DFT results

[optB88-vdW] lithium iron silicate in Pmn21, point defect Cr_Fe, site fraction 1/4 (remark: doubtful): calculated widest gap near the Fermi level = 0.496 eV
[DD-RSH-CAM] Mg1 Mn1 O2 in C2/m, neutral point defect V_Mg, 32-atom simulation cell (remark: doubtful): calculated widest gap near the Fermi level = 3.640 eV
[DFT (PBEsol)] Ni12 Sb1 Sn3 in P4/mmm: energy of formation = -0.22 eV/atom
[PET-OMat-S (machine-learned potential)] Ag1 Al6 Ni1 Pt2 in P3m1: volume = 16.0 Å³/atom
[HSEsol] SrMg2InGe in I4mm, (100) surface, 9.1 Å film: work function = 3.39 eV
[PBEsol+U] As1 Ca1 Zn1 (010) in C2/m, 10.5 Å thick: calculated smallest direct gap = 0.670 eV
[HSE06 hybrid DFT] Mg4NiCu2 in R-3m, (0001) surface, 21.0 Å film: density of states within about 0.2 eV of the Fermi level = 0.357 states/eV per atom
[AM05] La1 N1 Rh1 Si1 in P4/nmm, neutral point defect V_La, 32-atom simulation cell: density of states within about 0.4 eV of the Fermi level = 0.338 states/eV per atom
[PET-OMat-S (machine-learned potential)] Cd1 Sb2 Sn1 Sr1 in Cmc21: shear modulus (Hill average) = 16.34 GPa, Young's modulus (Hill average) = 42.39 GPa, highest zone-centre vibration of the computed cell = 134.5 cm⁻¹, Poisson's ratio (Hill average) = 0.297, longitudinal speed of sound in a polycrystal = 3.088 km/s, transverse speed of sound in a polycrystal = 1.660 km/s
[DFT (PBEsol)] Al1 In3 P4 (11-20) in R-3m, 3.8 Å thick: surface energy = 0.62 J/m2
[TPSS] Al1 Cu2 Ti3 in P4/mmm, neutral point defect V_Al, 24-atom simulation cell: density of states within about 0.4 eV of the Fermi level = 1.241 states/eV per atom
[DFT (PBEsol)] YZr2Zn in P4mm, (110) surface, 9.3 Å film: density of states within about 0.2 eV of the Fermi level = 1.387 states/eV per atom